DFT results

C20H16Br4FeS8Se8 (P-1) (-2.4% biaxial strain in the (010) plane) was studied in SCAN+rVV10, where its net moment equals 0.08 μB/atom.
Within PBEsol+SOC, EuSrTi2O6 (I-42m, #121) (at p = 4 GPa) is found to have a net moment of 0.67 μB/atom.
Cd2PtO4 (Cmmm, #65) was studied in BEEF-vdW (remark: without LO-TO splitting), where its top optical phonon equals 516 cm-1.
Sr2P2O5 (Immm, #71) was studied in DFT-LDA (remark: doubtful: the gap is so narrow that the bands may be inverted), where its hole mass (harmonic mean over directions) equals 0.559 m_e.
Within AM05, CdZn2O3 (I-4m2) (on the lattice of MgZn2O3) is found to have a computed smallest direct gap of 0.157 eV.
Within DFT (PBEsol), Cu2HgSiSeS2Te (Cm, #8) (+3% [001] uniaxial strain, lateral dimensions fixed) is found to have an energy relative to the unstrained cell of 6.328 meV/atom and a uniaxial stress, positive in tension of 3.054 GPa.
Within PET-OMat-S+D3(BJ) (machine-learned potential), AlSe (P63mc, #186) is found to have a bulk modulus of 29 GPa.
Cs2AgBr7 (I4/mmm) (on the lattice of Rb2AgBr7) was studied in MS1, where its computed smallest direct gap equals 1.035 eV.
TaTi3Co12 (Immm, #71) (at p = 4.5 GPa) was studied in DFT (PBEsol), where its net moment equals 0.65 μB/atom.
Within AM05, Sn3SeTe2 (P-3m1, #164) is found to have a lowest optical phonon at the zone centre (negative if imaginary) of 20.02 cm⁻¹.
Sm2CrMoO8 (I-4m2, #119) (uniaxially strained by +3% along [001]) was studied in HISS, where its largest spin moment on one atom equals 4.919 μB.
FeZn2InN (P4/mmm, #123) was studied in HSE06 hybrid DFT (remark: not the ground state; doubtful; without LO-TO splitting), where its top optical phonon equals 590 cm-1.
MnFe3Ga4 (P4/mmm) was studied in vdW-DF-cx+SOC, where its computed band gap equals 0.00 eV.
Within SOGGA11-X, ordered Cd0.5Hg0.5Se0.25Te0.75 (Fmm2, #42) is found to have a computed band gap of 2.09 eV.
Within r2SCAN meta-GGA, In8Al2P8BiSb (Pm, #6) is found to have a computed band gap of 0.23 eV.
ordered Cs2SrCl2I0.5Br1.5 (Amm2, #38) was studied in rSCAN (remark: doubtful: it includes the strain energy of another functional's geometry), where its energy of formation equals -2.36 eV/atom.